DFT results

Q: What does HSE06 hybrid DFT give for Al1 K1 Te2 (space group #140)?
A: The calculated band gap Eg is 2.4 eV.

Task: estimate the HSE06 hybrid DFT result for Tl2AgPTe4 (space group I-42m).
Answer: calculated band gap Eg 0.5 eV

Q: What does r2SCAN meta-GGA give for Co2 H6 Li1 Ta1 (space group #225)?
A: The calculated band gap Eg is 0.0 eV.

Task: estimate the HSE06 hybrid DFT result for ordered ThSe0.5S1.5 (space group #26).
Answer: calculated band gap Eg 1.4 eV

Task: estimate the DFT (PBE) result for LiBe2(BO3)F2 (space group P1).
Answer: calculated band gap Eg 5.5 eV

Q: What does DFT (PBE) give for α-PbO2 (space group #60)?
A: The calculated band gap Eg is 0.0 eV.
Experiment gives PbO2 (β, P42/mnm) an optical gap of 1.7 eV.

Q: What does r2SCAN+U give for As2 Mn1 O6 (space group #162)?
A: The calculated band gap Eg is 2.6 eV.

Q: What does HSE06 hybrid DFT give for Na3PO4 (space group I-42d)?
A: The calculated band gap Eg is 6.4 eV.